First-principles data

r2SCAN meta-GGA run on L1₂-ordered Pt3Ag, dilute limit of Pd doping (remark: it replaces Ag; with a chemical potential of -0.16 eV for the replaced atom) finished: solution enthalpy referenced to the pure solute element = -0.41 eV
r2SCAN meta-GGA run on tetragonal pentatungsten trisilicide, dilute limit of Co doping (remark: it replaces Si; with a chemical potential of -0.47 eV for the replaced atom) finished: solution enthalpy referenced to the pure solute element = -0.55 eV
r2SCAN meta-GGA run on anti-CdI2-type dititanium oxide, dilute limit of Si doping (remark: it replaces Ti; with a chemical potential of -0.33 eV for the replaced atom) finished: solution enthalpy referenced to the pure solute element = 1.01 eV
r2SCAN meta-GGA run on orthorhombic Y3Cu4Ge4 in No. 71, dilute limit of Zr doping (remark: it replaces Y; with a chemical potential of -2.07 eV for the replaced atom) finished: solution enthalpy referenced to the pure solute element = -1.48 eV
r2SCAN meta-GGA run on hexagonal pentatitanium trisilicide in No. 193, dilute limit of Mg doping (remark: it replaces Ti; with a chemical potential of -0.71 eV for the replaced atom) finished: solution enthalpy referenced to the pure solute element = 0.72 eV
r2SCAN meta-GGA run on orthorhombic AgAu2 in No. 71, dilute limit of Sn doping (remark: it replaces Ag; with a chemical potential of -0.12 eV for the replaced atom) finished: solution enthalpy referenced to the pure solute element = 0.16 eV
r2SCAN meta-GGA run on orthorhombic Ti2Ge3Si in No. 51, dilute limit of As doping (remark: it replaces Si; with a chemical potential of -0.27 eV for the replaced atom) finished: solution enthalpy referenced to the pure solute element = 0.04 eV
r2SCAN meta-GGA run on L10 FePt in P4/mmm, dilute Mg solute (remark: it replaces Fe; with a chemical potential of -0.43 eV for the replaced atom) finished: solution enthalpy referenced to the pure solute element = -1.30 eV
r2SCAN meta-GGA run on hexagonal TaRu7 in No. 187, dilute limit of As doping (remark: it replaces Ru; with a chemical potential of 0.0 eV for the replaced atom) finished: solution enthalpy referenced to the pure solute element = -0.26 eV
r²SCAN+rVV10 run on α-bismuth, dilute limit of Cu doping (remark: it replaces Bi) finished: solution enthalpy referenced to the pure solute element = 1.64 eV, solution enthalpy at the solid solubility limit = 1.64 eV, volume change ΔV = -25.6 Å³ per solute atom
r2SCAN meta-GGA run on tetragonal HfTiN2 in No. 123, dilute limit of Si doping (remark: it replaces Ti; with a chemical potential of -2.13 eV for the replaced atom) finished: solution enthalpy referenced to the pure solute element = 2.17 eV
r2SCAN meta-GGA run on rutile-type iridium oxide, dilute limit of Al doping (remark: it replaces Ir; with a chemical potential of -0.65 eV for the replaced atom) finished: solution enthalpy referenced to the pure solute element = -6.28 eV
r²SCAN+rVV10 run on rhombohedral graphite (C) in R-3m, dilute O solute on C's site finished: solution enthalpy referenced to the pure solute element = 2.98 eV, solution enthalpy at the solid solubility limit = 5.05 eV, volume change ΔV = -0.3 Å³ per solute atom, vacancy–solute binding energy at the most strongly binding neighbor site = 7.08 eV
r2SCAN meta-GGA run on NiGe2 in Cmce, dilute As solute (remark: it replaces Ge; with a chemical potential of 0.0 eV for the replaced atom) finished: solution enthalpy referenced to the pure solute element = 0.16 eV
r2SCAN meta-GGA run on tetragonal MgPd5P in No. 123, dilute limit of S doping (remark: it replaces P; with a chemical potential of -2.25 eV for the replaced atom) finished: solution enthalpy referenced to the pure solute element = -1.26 eV
r2SCAN meta-GGA run on In in I4/mmm, dilute Pt solute (remark: it replaces In) finished: solution enthalpy referenced to the pure solute element = -0.34 eV, solution enthalpy at the solid solubility limit = 1.52 eV, volume change ΔV = -20.1 Å³ per solute atom